compound  space group  method  calculated direct gap E_g,dir [eV]  lab value
HP-Bi2O3  -  HSE06 hybrid DFT  2.731  Bi2O3 (β, tetragonal, P-421c): band gap = 2.58 eV
cubic Ar  Pm-3n, #223  RS-DDH  13.99  Ar (solid, Fm-3m): band gap = 14.16 eV